Computed values

PbSnO2, 2D form, +0.5% in-plane uniaxial strain perpendicular to the shortest lattice vector
functional: GGA-PBE
lattice constant a: 4.137 Å
lattice constant b: 7.434 Å
mean distance to the nearest neighbour: 2.223 Å
height between the outermost atoms: 2.462 Å
shortest distance from Sn to its first shell of neighbours: 2.179 Å
longest distance from Sn to its first shell of neighbours: 2.293 Å

rhombohedral ordered Ge2.5Si0.5C (R3m), +1% biaxial strain parallel to (0001)
functional: GFN1-xTB (tight binding)
density of states within about 0.2 eV of the Fermi level: 0.086 states/eV per atom
energy relative to the unstrained cell: 1.975 meV/atom
mean in-plane stress, positive in tension: 1.717 GPa